Simulation summary

Within DFT (r2SCAN), Nb₃GeN [Cmcm] is found to have a frequency of the highest optical mode at q = 0 neglecting LO–TO splitting of 578 cm^-1.